Simulation summary

When Cu2NCl [C2] is calculated with GGA-PBEsol, the shortest distance between two atoms is 1.828 Å.